* HF-mediated Si–O bond scission in the SiO2 model cluster Si(OH)3-OSi(OH)2F in water, extra explicit waters: 3, etchant: 1 M, mechanism: associative: ωB97M-V/SMD//B3LYP-D4 (remark: this method missed its lab check) electronic energy change from the isolated reactants to the product complex -70.7 kJ mol⁻¹